Calculated properties

1. hydroxylated wurtzite ZnO(0001) with a bridging OH density of 5.6 × 10¹⁴ cm⁻², surface Zn atom (bonded to 3 O, and to C of the adsorbate; 1.1 Å below the adsorbate-free surface's top heavy atom) beside intact adsorbed C2H4, adsorbed at an areal density of 0.92/nm²: r2SCAN+rVV10 (remark: the slab has an unscreened polarization field; a bond of the surface opens) shortest Zn–O bond 2.01 angstrom, Zn-O bond length (max) 2.03 angstrom, length of the Zn-C bond to the adsorbed species 2.01 angstrom